Simulation summary

| Formula | Symmetry | System | Method | Remark | Result |
|---|---|---|---|---|---|
| Ba3Te2Se | P-3m1 | - | r²SCAN + spin-orbit coupling | - | intrinsic Seebeck coefficient along the a axis at 900 K -423 μV/K; thermoelectric power of the undoped crystal parallel to the c axis at 900 K -661 μV/K |
| Ag₃NbS₄ | No. 215 | - | r²SCAN+rVV10 and r²SCAN | signs depend on the cell's orientation | piezoelectric strain coefficient d14 -5.0 pC/N |
| Ru2SbAs3 | Pm | - | r²SCAN + spin-orbit coupling | The undoped crystal's own electrons and holes change the coefficient by 10 μV/K or more up to 10¹⁹ per cm³ at 600 K and up to 10²⁰ at 900 K, and the second set's often at heavier doping and lower temperature too. Those values hang on the gap, and on giving electrons and holes the same relaxation time. r2SCAN usually makes a gap too narrow. HSE06 gives these bands a gap of 0.64 eV | intrinsic Seebeck coefficient at 300 K with DOS scattering 302 μV/K; intrinsic Seebeck coefficient at 600 K with DOS scattering 48 μV/K; intrinsic Seebeck coefficient at 900 K with DOS scattering -15 μV/K |
| Ba2SrRuO6 | I4/m | at 300 K | DFT (r2SCAN) | - | phonon frequency at which cumulative κ_lat reaches 50% of the total 66 1/cm; phonon frequency at which cumulative κ_lat reaches 90% of the total 394 1/cm |
| CaSnF₆ | No. 148 | at 300 K | DFT (r2SCAN) | - | phonon frequency at which cumulative κ_lat reaches 50% of the total 49 1/cm; phonon frequency at which cumulative κ_lat reaches 90% of the total 279 1/cm |
| Rb₂TiF₆ | No. 186 | conduction electrons | HSE06 + spin-orbit coupling | The electrons are so heavy that they may hop rather than move in bands, which the calculation assumes | highest power factor normalised by the relaxation time at 300 K 3.1 ×10¹⁰ W/(m K² s); highest power factor normalised by the relaxation time at 600 K 2.0 ×10¹⁰ W/(m K² s); highest power factor normalised by the relaxation time at 900 K 1.4 ×10¹⁰ W/(m K² s) |
| Ba3GeO5 | R3m | - | DFT (r2SCAN) | - | largest purely electronic Pockels coefficient rel 0.80 pm/V |
| Ca₂ZnO₃ | No. 36 | at 600 K | DFT (r2SCAN) | - | cutoff frequency for 50% of the phonon heat transport in 100 nm grains 89 1/cm; cutoff frequency for 90% of the phonon heat transport in 100 nm grains 223 1/cm |
| PtIn2 | Fm-3m | at 300 K | DFT (r2SCAN) | - | median heat-carrier MFP 31 nm; median group velocity of heat-carrying phonons 1.6 km s⁻¹; median lifetime of heat-carrying phonons 15 ps |
| Nb₃SBr₇ | No. 156 | - | DFT (r2SCAN) | - | Kurtz–Perry effective second-harmonic generation coefficient dKP 61.9 pm/V; largest second-harmonic generation d coefficient for all-parallel polarisations 152 pm/V; Miller's rule coefficient Δ 0.421 pm/V |
| LiSr₄Si₄N₈F | No. 104 | - | DFT (r2SCAN) | signs depend on the cell's orientation | lattice-mediated part of the Pockels coefficient r13 -0.47 pm/V; lattice-mediated part of the Pockels coefficient r51 -0.10 pm/V; lattice-mediated part of the Pockels coefficient r33 -0.06 pm/V |
| Zn₄P₆N₁₂Te | No. 217 | - | DFT (r2SCAN) | signs depend on the cell's orientation | EO coefficient r41 -0.77 pm/V |